DFT results

We ran RPBE on rescaled r2SCAN geometries on the Ru–Ru solute pair (both atoms on Al lattice sites) in cubic Al in Fm-3m (supercell of 108 sites, pair distance 4.03 Å, ideal sites 3.99 Å apart, 4 shared host neighbours) (remark: the same calculation in r2SCAN missed its lab check on indium's pairs in Cu and Ag; the interaction reaches far, so further shells and periodic images may matter; may not be converged with the k-mesh) and found that its binding energy E_b (positive values indicate an attractive interaction) is -0.001 eV.
We ran PBEsol on rescaled r2SCAN geometries on the Mo_Ru-C_i pair in hexagonal Ru in P6₃/mmc (96-site supercell, pair separation 2.06 Å, 4 common host neighbors, C coordinated by 5 Ru) (remark: not checked against measurements) and found that its binding energy E_b (positive values indicate an attractive interaction) is 0.203 eV.
We ran r2SCAN meta-GGA on a pair of substitutional Si and Cl atoms on the Mo sublattice of cubic Mo in Im-3m (supercell of 108 sites, pair distance 3.01 Å, ideal sites 3.15 Å apart, 4 shared host neighbours) (remark: this method missed its lab check on indium's pairs in Cu and Ag; may not be converged with the k-mesh) and found that its binding energy E_b (positive values indicate an attractive interaction) is -0.064 eV.
We ran r2SCAN meta-GGA on the Rh_Cu-H_i pair in cubic Cu in Fm-3m (108 atoms in the defect-free supercell) (remark: not checked against measurements) and found that its maximum binding energy among the configurations examined (attraction positive) is 0.213 eV.